First-principles data

HSE gives a tantalum dopant on a niobium site in CN5NbZr5 (P4/mmm) (site fraction 1/4) a substitution energy of 0.2 eV.